IrRh5Al6 (space group C2/m), Ga substituting for Al (next to 2 Ir and 6 Rh), 1 in 18
functional: DFT-HSE06
near-Fermi-level density of states (DOS, window half-width ≈ 0.4 eV): 0.218 states/eV per atom

ordered Sr1.5Ca0.5RhAgN (space group Fmmm, #69)
functional: DFT-r2SCAN
mean atomic volume: 21 Å³ per atom